First-principles data

formula & symmetry & case & functional & remark & result & experimental value \\
\hline
AgBiPI & R3m & - & r2SCAN & without LO-TO splitting & highest-frequency Γ mode without LO–TO splitting 256 cm⁻¹ & - \\
AlN & Fm-3m & -1% biaxial strain in the (111) plane & HSE06@PBE & - & calculated energy band gap 6.10 eV & unstrained AlN (adamantine, P63mc): band gap 6.2 eV (300 K) \\
tetragonal W$_2$CoAl$_5$ & P4/mmm & - & PW91 & - & magnetization M 0.20 Bohr magnetons per atom & - \\
Ga2AlP3 & P3m1 & - & PET-OMat-S+D3(BJ) (machine-learned potential) & - & atomic volume 20.2 Å³ per atom & - \\
willemite-II Si$_3$N$_4$ & - & (001) biaxial strain, ε = +2% & HSE06@PBE & - & calculated minimum vertical band gap 5.594 eV & unstrained Si3N4 (c (cubic), Fd-3m): band gap 4.8 eV \\
Cs4IrPtF12 & P-3m1 & - & r2SCAN & - & magnetization M 0.06 Bohr magnetons per atom & - \\
cubic CaCd & Pm$\bar{3}$m & in the SrCd lattice & RPBE & - & electronic density of states near the Fermi level (within about 0.2 eV) 0.840 states/eV per atom; avg. Fermi velocity v$_F$ 6.215 10⁵ m/s & - \\
CoSb$_3$ skutterudite & - & - & PBE & - & bulk modulus K 85 GPa & bulk modulus 93 GPa (skutterudite) \\
Pb2ZrTiO6 & Pmm2 & +1% biaxial strain in the (010) plane & r2SCAN & - & calculated energy band gap 2.73 eV & - \\
monoclinic CdGe$_2$SiS$_5$ & Cm & - & PBEsol & doubtful: it includes the strain energy of another functional's geometry & heat of formation -0.34 eV atom⁻¹ & - \\
baddeleyite (ZrO$_2$) & - & uniaxially strained by +1.5% along [010] & PBE & doubtful & hole eff. mass (directional harmonic avg.) 3.073 m0 & - \\
MoReS$_4$ & - & 2D sheet & MACE-MPA-0 (machine-learned potential) & - & lowest optical-branch frequency at the BZ center (negative for an imaginary mode) 122.9 cm⁻¹ & - \\